Calculated properties

- AsN2Ti3 (space group P6_3/mmc, no. 194): GGA-PBEsol resistivity ρ at 300 K 40.3 uOhm cm
- CuLi4Si (space group P4/mmm, no. 123): GGA-PBEsol volume per atom 18.3 Å^3/atom